1. W (110), bare, reaction [C6H6N]* + TaCl5 → Cl* + [C6H6N]TaCl4* at a full inhibitor layer of aniline (bound by aniline → C6H6N* + ½ H2; 2.7 per nm²), 1.48 nm² surface unit cell: r2SCAN+rVV10 (remark: an unconfirmed saddle) reacting Ta–N bond distance at the saddle point 3.61 Å, reacting Ta–Cl bond distance at the saddle point 2.96 Å, reacting Cl–W bond distance at the saddle point 3.52 Å, reacting N–W bond distance at the saddle point 2.34 Å
2. theta-TaN(0001), NH-terminated, with NH filling all sites of the next N layer, reaction N-H* + MoF6 → N-MoF5* + HF, 0.89 nm² surface unit cell: r2SCAN+rVV10 (remark: this method missed its lab check on barriers; includes a rearrangement of the surface; its electronic state is in doubt) reaction barrier from the adsorbed state 1.60 eV
3. NH2/OH/NH-terminated amorphous Si2N2O (1.7, 3.4 and 3.4 groups/nm², respectively), reaction N-H* + Hf(MeCp)2Me(OMe) → N-Hf(MeCp)2Me* + MeOH (Hf(MeCp)2Me(OMe) = methoxo(methyl)bis(methylcyclopentadienyl)hafnium), 1.18 nm² surface unit cell: r2SCAN+rVV10 (remark: not checked against measurements; its edge-sharing tetrahedra may be unusually reactive; one patch of a glass that a learned potential made; the slab has a lower form) energy of the adsorbed products relative to the separated reactants -0.46 eV, reaction energy including product desorption, relative to the separated reactants 0.28 eV, desorption energy E_des of the gas-phase product 0.74 eV
4. bare NiSi(010), in the setting Pnma, whose b is the shortest axis, reaction RuCp2 → C10H9Ru* + H* (by C-H scission; RuCp2 = bis(cyclopentadienyl)ruthenium), 1.13 nm² cell: r2SCAN+rVV10 (remark: this method missed its lab check on barriers; a higher saddle may lie on the way; crowded by its periodic images; the adsorbed molecule has a nearly broken bond; the slab has a lower form) reaction barrier from the adsorbed state 1.51 eV
5. TiN(111) slab with F adatoms filling all the positions that would continue the N sublattice, reaction F* + MoO2Cl2 → MoO2FCl2* (bound by one of its O in the place of that F), 0.93 nm² surface unit cell: optB88-vdW//r2SCAN+rVV10 (remark: not checked against measurements; other bonds change too) energy of the adsorbed products relative to the separated reactants -1.19 eV
6. clean (001) surface of C54-TiSi2, reaction Ru(EtCp)(dmpd) → Ru(EtCp)* + dmpd* (Ru(EtCp)(dmpd) = (2,4-dimethylpentadienyl)(ethylcyclopentadienyl)ruthenium), 1.57 nm² surface unit cell: RPBE//r2SCAN+rVV10 (remark: r2SCAN+rVV10 missed its lab check on barriers; a higher saddle may lie on the way; the saddle may be that of another motion; the slab has a lower form) apparent activation energy relative to the separated reactants 0.12 eV
7. H:Si(110) with one H per top Si atom vs a-SiO2 (4.1 OH nm⁻²), initial uptake of (cyclopentadienyl)tris(dimethylamido)hafnium with no inhibitor, gas-phase precursor at a pressure of 10 Pa: transition-state theory on HSE06-D3(BJ)//r2SCAN+rVV10 (no better than guessing on published processes) (remark: r2SCAN+rVV10 missed its lab check on sticking probabilities; first steps on ideal surfaces, not a film's selectivity; one patch of a glass that a learned potential made; the slab has a lower form; this approach missed its lab check on selectivity; uptake on H-terminated Si(110) may be too high) log10 of the uptake rate on H-terminated Si(110) over that on SiO2 at 150 °C -6.7, log10 of the uptake rate on H-terminated Si(110) over that on SiO2 at 250 °C -6.7, log10 of the uptake rate on H-terminated Si(110) over that on SiO2 at 350 °C -6.7
8. amorphous Ta2O5 at 4.7 OH·nm⁻² bearing the O-MoO2(acac)* species left when MoO2(acac)2 reacts with O-H* and gives off Hacac, reaction MoO2(acac)* + H2 → MoHO2* + Hacac, supercell area 1.27 nm², p_gas = 10 Pa: transition-state theory on optB88-vdW//r2SCAN+rVV10 (remark: not checked against measurements; one patch of a glass that a learned potential made; the precursor's own reaction is doubtful; the reference surface relaxed to a lower form; the slab has a lower form) log10 of the net turnover frequency in s⁻¹ at 150 °C, neglecting competing reactions -14.0, log10 of the net turnover frequency in s⁻¹ at 250 °C, neglecting competing reactions -10.1, log10 of the net turnover frequency in s⁻¹ at 350 °C, neglecting competing reactions -7.8, log10 of the net turnover frequency in s⁻¹ at 450 °C, neglecting competing reactions -6.3
9. Ru (0001), bare, bis(cyclopentadienyl)dimethylhafnium adsorbed on a full inhibitor layer of (dimethylamino)trimethylsilane (bound by SiMe3(NMe2) → SiC5H14N* + ½ H2; 1.9 per nm²), 1.57 nm² surface unit cell: optB88-vdW//r2SCAN+rVV10 (remark: not checked against measurements) molecular E_ads, negative for exothermic adsorption -0.76 eV
10. amorphous HfO2 film surface with an areal OH density of 6.7/nm², reaction O-H* + HfCp(NMe2)3 → O-Hf(C5H5)(NMe2)2* + HNMe2 (HfCp(NMe2)3 = (cyclopentadienyl)tris(dimethylamido)hafnium) at a full inhibitor layer of trimethoxy(phenyl)silane (bound by SiPh(OMe)3 + H* → SiC8H11O2* + CH4O; 2.5 per nm²), 1.19 nm² surface unit cell: HSE06-D3(BJ)//r2SCAN+rVV10 (remark: not checked against measurements; a structure isn't fully relaxed; from a constrained structure, not a true saddle; one patch of a glass that a learned potential made) apparent activation energy relative to the separated reactants 5.28 eV, reaction barrier from the adsorbed state 6.12 eV, change in transition-state energy due to the inhibitor (inhibited − uninhibited, most favorable site on each) 7.03 eV
11. a-Si3N4 with 4.3 NH2/nm² and 4.3 NH/nm², Si(NCO)4 adsorbed, supercell area 1.16 nm², p_gas = 10 Pa: transition-state theory on optB88-vdW//r2SCAN+rVV10 (remark: not checked against measurements; one patch of a glass that a learned potential made; the slab has a lower form) common logarithm of the fraction of sites occupied by the intact molecule at equilibrium at 250 °C, disregarding reactions -6.0
12. Cu (111), bare, reaction C12H28NSi* + H2O → SiMe2(nOct)(NMe2) + OH* at a full inhibitor layer of (dimethylamino)dimethyl(octyl)silane (bound by SiMe2(nOct)(NMe2) → SiC12H28N* + ½ H2; 1.3 per nm²), supercell area 1.48 nm², p_gas = 10 Pa: transition-state theory on rev-vdW-DF2//r2SCAN+rVV10 (remark: r2SCAN+rVV10 missed its lab check on layers' densities and losses; crowded by its periodic images) activation energy for reaction out of the adsorbed state from the Arrhenius equation at 250 °C 0.86 eV, log10 of the rate constant from the adsorbed state in s⁻¹ at 250 °C 2.8, base-10 logarithm of the reverse rate coefficient in s⁻¹ at 250 °C 0.4, lg of the reactive collision probability at the surface at 250 °C -9.7
13. bare Mo(110), reaction MoO2Cl2 → MoO2Cl2* (between the inhibitors) at a full inhibitor layer of hexanethiol (bound by HexSH → C6H13S* + ½ H2; 5.9 per nm²), less one molecule per cell,, 1.54 nm² cell: optB88-vdW//r2SCAN+rVV10 (remark: not checked against measurements; the inhibitors move aside, over an unknown barrier; the reference layer relaxed to a lower form) energy of the adsorbed products relative to the separated reactants -3.02 eV
14. amorphous SiO2 film surface with an areal OH density of 4.1/nm², reaction O-H* + GaCl3 → O-GaCl2* + HCl at a full inhibitor layer of (dimethylamino)trimethylsilane (bound by SiMe3(NMe2) + H* → SiC3H9* + C2H7N; 2.8 per nm²), supercell area 1.45 nm², p_gas = 10 Pa: transition-state theory on optB88-vdW//r2SCAN+rVV10 (remark: not checked against measurements; includes a rearrangement of the surface; one patch of a glass that a learned potential made; the slab has a lower form; with estimated vibrations) activation energy for reaction out of the adsorbed state from the Arrhenius equation at 250 °C 0.90 eV, log10 of the rate constant from the adsorbed state in s⁻¹ at 250 °C 4.4, base-10 logarithm of the reverse rate coefficient in s⁻¹ at 250 °C 11.1, lg of the reactive collision probability at the surface at 250 °C -6.4
15. hydroxylated hexagonal La2O3(0001), with 10.0 OH per nm², reaction [C6H6N]* + MoCl5 → Cl* + [C6H6N]MoCl4 at a full inhibitor layer of aniline (bound by aniline + OH* → C6H6N* + H2O; 3.3 per nm²), 1.20 nm² cell: HSE06-D3(BJ)//r2SCAN+rVV10 (remark: not checked against measurements; from a constrained structure, not a true saddle; the adsorbed precursor is ionized, so this holds only at about one per cell; the constraint may raise the top; the slab has a lower form; the surface has many forms, and lower ones may exist) reaction barrier from the adsorbed state 0.49 eV
16. amorphous MoO3 with 4.1 OH per nm² (a model of molybdenum's native oxide), carrying the product of Ru(chd)(CO)3 → Ru(chd)(CO)2* + CO, reaction Ru(chd)(CO)2* + H2 → RuH(CO)2(chd·H)*, 1.46 nm² cell: optB88-vdW//r2SCAN+rVV10 (remark: not checked against measurements; its electronic state is in doubt; one patch of a glass that a learned potential made; the precursor's own reaction is doubtful) reaction barrier from the adsorbed state 0.72 eV, apparent activation energy relative to the separated reactants 0.64 eV
17. bare (100)-oriented TiN relative to amorphous Si3N4 with surface group densities of 4.3 nm⁻² for NH2 and 4.3 nm⁻² for NH, initial uptake of SiH3(NSi2H6) with no inhibitor, gas-phase precursor at a pressure of 10 Pa: transition-state theory on optB88-vdW//r2SCAN+rVV10 (no better than guessing on published processes) (remark: r2SCAN+rVV10 missed its lab check on sticking probabilities; first steps on ideal surfaces, not a film's selectivity; one patch of a glass that a learned potential made; the slab has a lower form; this approach missed its lab check on selectivity; uptake on Si3N4 may be too low; uptake on TiN(100) may be too high) log10(rate on TiN(100) / rate on Si3N4) at 150 °C 7.7
18. amorphous WO3 with 4.1 OH/nm² (model of the native oxide on W), reaction O-H* + MoO2Cl2 → O-MoO2Cl* + HCl at a full inhibitor layer of 3-hexyne (bound by hexyne + H* → C6H11*; 2.7 per nm²), less one molecule per cell,, supercell area 1.46 nm², p_gas = 10 Pa: transition-state theory on r2SCAN+rVV10 (remark: not checked against measurements; one patch of a glass that a learned potential made; the top may be a constrained point on the way into the layer; with estimated vibrations) activation energy for reaction out of the adsorbed state from the Arrhenius equation at 400 °C 0.38 eV, log10 of the pre-exponential factor for the reaction from the adsorbed state in s⁻¹ at 400 °C 12.0, log10 of the rate constant from the adsorbed state in s⁻¹ at 400 °C 9.2, base-10 logarithm of the reverse rate coefficient in s⁻¹ at 400 °C 12.5, lg of the reactive collision probability at the surface at 400 °C -3.6
19. Si(100)-2×1 fully covered by H–Si–Si–NH2 dimers with the same orientation along the row, reaction N-H* + Hf(MeCp)2Me(OMe) → N-Hf(MeCp)2(OMe)* + CH4 (Hf(MeCp)2Me(OMe) = methoxo(methyl)bis(methylcyclopentadienyl)hafnium), 1.18 nm² surface unit cell: HSE06-D3(BJ)//r2SCAN+rVV10 (remark: r2SCAN+rVV10 missed its lab check on barriers; crowded by its periodic images) reaction barrier from the adsorbed state 1.12 eV